Formula  Symmetry  Case  Functional  Remark  Marcus barrier for hole capture in charge state 0 [eV]
monoclinic HfO2  #14  molybdenum on the hafnium site, total spin moment of 1 μB in the +1 charge state and 2 μB in the 0 charge state  HISS  the host also self-traps holes; such barriers missed their lab check, and real ones can be far lower  0.72